Computed values

1. RbMgIrCl6 in P312, (11-20) surface, 6.3 Å film: PBEsol electron affinity 5.38 eV
2. Bi5SbSe2Te7 in Cm, sheet, 1 layer: r2SCAN+D3(BJ) electron affinity 4.43 eV
3. Al5 As2 P2 Sb1 in R3m, No. 160, (11-20) face, 8.0 Å slab: HSE12 electron affinity 4.01 eV
4. O3 Sn1 Ta1 in C2, No. 5, (1 0 0) face, 10.3 Å slab: PBEsol electron affinity 4.93 eV
5. Br6 Cs2 Ir1 Li1 in P-3m1, No. 164, (11-20) face, 7.4 Å slab: HISS electron affinity 2.59 eV
6. Pb5 S3 Se1 Te1 in Imm2, No. 44, (1 0 0) face, 4.3 Å slab: LDA electron affinity 3.68 eV
7. Ba2 H2 S1 in P-3m1, No. 164, (10-11) face, 10.2 Å slab: PBEsol electron affinity 0.78 eV
8. SrMg2As2 in P-3m1, (11-20) surface, 4.4 Å film: HISS electron affinity 2.62 eV
9. BaGa3 in P63/mmc, (10-11) surface, 3.6 Å film: HSE06 electron affinity 3.51 eV
10. Hf3 S2 Se3 Te1 in Cm, No. 8, two-dimensional (2D) nanosheet, 2L: rVV10 (remark: doubtful) electron affinity 5.00 eV
11. F1 La1 O3 Se1 in P-1, No. 2, (0 1 0) face, 13.4 Å slab: HSEsol electron affinity 0.90 eV
12. Ga2 In1 P2 Sb1 in Imm2, No. 44, (0 1 0) face, 4.1 Å slab: optB88-vdW electron affinity 3.86 eV
13. ilmenite-type nickel titanium oxide, (11-20) face, 7.5 Å slab: HISS (remark: not the ground state) electron affinity 3.81 eV
14. scandium sesquiselenide in P21/m, No. 11, (0 1 0) face, 9.5 Å slab: r2SCAN electron affinity 4.32 eV
15. Ca1 Co1 H6 Na1 in F-43m, No. 216, (1 1 0) face, 4.9 Å slab: TASK electron affinity 1.40 eV
16. Ba2 O2 Ru1 Se2 in C2/m, No. 12, (0 1 0) face, 10.0 Å slab: HSE12s electron affinity 2.69 eV
17. zinc diarsenide in P21/c, No. 14, (0 0 1) face, 11.7 Å slab: HSE12 electron affinity 4.57 eV
18. Ag1 Rb2 S4 Ta1 in Fddd, No. 70, (0 1 0) face, 13.5 Å slab: HSEsol electron affinity 2.51 eV
19. Cu1 Li5 O4 in P-1, No. 2, (1 0 0) face, 6.6 Å slab: r2SCAN electron affinity 2.87 eV
20. SnO in P212121, (010) surface, 10.9 Å film: r2SCAN electron affinity 3.65 eV; vs experiment: SnO (P4/nmm): electron affinity 3.8 eV (printed film about 4 nm thick, UPS)
21. Ba1 Mg2 S3 in Immm, No. 71, (0 1 0) face, 10.3 Å slab: r2SCAN electron affinity 2.63 eV
22. Br5 Cl1 Cs2 Ti1 in I4mm, No. 107, (1 0 0) face, 7.5 Å slab: r2SCAN electron affinity 4.65 eV
23. S2 Sb6 Te7 in C2/m, No. 12, (1 0 0) face, 8.3 Å slab: PBEsol electron affinity 4.26 eV
24. Al2 As1 In2 Sb3 in P1, No. 1, (0 1 0) face, 8.8 Å slab: PBEsol electron affinity 4.04 eV